DFT results

formula; system; theory; remark; result
amorphous SiO2 network; one HCl molecule, at the saddle point of the hop through one cell's limiting aperture, a ring window of 9 Si and 9 O atoms, centered 2.05 Å from the closest atom of the undeformed glass, nearest contact H–O 1.70 Å; r2SCAN+rVV10; a learned potential made the glass; "QTAIM charge of the molecule 0.00 e; length of the intramolecular bond (r_intra) 1.299 angstrom; maximum atomic displacement of the glass 0.64 angstrom; glass-network distortion energy ΔE_dist 0.84 eV"
amorphous form of InGaZnO4; In atom (bonded to 6 O at 2.09 to 2.25 Å), no defects, quench #3; LAK on r2SCAN geometries; "such values missed their lab check, which had only other elements; a learned potential made the glass"; ¹¹⁵In quadrupolar coupling constant C_Q 218 MHz